Simulation summary

At the PBEsol level, the band of the antisymmetric deformation of CH3 bonded to N (mixed with the umbrella of CH3 bonded to N; 12 modes per cell) at the reacting site after the step La-O-H* + Hf(NMe2)4 → La-O-Hf(NMe2)3* + HNMe2 (earlier: LaCp3 binds at O-H and loses Cp as CpH, then H2O replaces the grafted group's Cp with OH, releasing CpH (twice)) on Q³ α-cristobalite SiO₂(101) surface (4.9 SiOH nm⁻²) (A_cell = 1.6 nm²) (remark: not checked against measurements; another conformer than in r2SCAN+rVV10; other bonds also changed, which the equation doesn't show; the product may have lower forms) shows an IR intensity per cell with the field normal to the surface of 25 km/mol.